Calculated properties

zinc-blende ZnS (F4̄3m), Mo interstitial defect (Moᵢ) / HSE06 (remark: a lower state may be missing; this method missed its lab check on levels) / emission FWHM at 300 K for hole capture in charge state +1: 0.33 eV
protolytic cleavage of a ligand from HfCl₄ by (CH₃)₃CNH₂ yielding Hf((CH₃)₃CNH)Cl₃ and HCl in the gas phase / ωB97M-V//ωB97X-D3(BJ) (remark: this method missed its lab check on activation energies; the saddle lies below the separated products) / enthalpy barrier at 298 K with respect to the free reactants on the singlet potential energy surface: 51.2 kJ/mol
two-step thermal ALD of Ru on Ru(101̄5) with a Ru(ethylbenzene)(1,3-CHD) half-cycle followed by the N₂H₄ half-cycle, doses: 10 Pa for 2 s then 100 Pa for 10 s, with 5 s purges, PhEt: ethylbenzene, chd: 1,3-cyclohexadiene / a mean-field microkinetic model on optB88-vdW//rev-vdW-DF2 (worse than guessing on published processes) (remark: this model missed its lab check; every site acts as a step edge in the model; the precursor already loosens a ligand as it lands; the model has no sink for the precursor's carbon, so any that stays limits growth; unlimited, CVD-like growth from an endless supply of gas, with solid C favoured) / net Ru loading per cycle at T = 200 °C: 6.9 atoms/nm² / net Ru loading per cycle at T = 400 °C: 4700 atoms/nm²
β-Si3N4(10-10) with 4.5 NH2 and 4.5 NH per nm², C atom (in C5H7O2, which has no bond to the surface; bonded to H and 2 C) of reacted acetylacetone (enol) (split into C5H7O2 (with no bond to the surface) and H (on N)), coverage 0.76 per nm² / PBEsol ΔSCF on r2SCAN+rVV10 geometries (remark: its lab check passed, but had no case like this; other products may be lower) / binding energy Eb of the carbon 1s level with respect to the vacuum level of the surface without adsorbates (calibrated to one measured line): 288.19 eV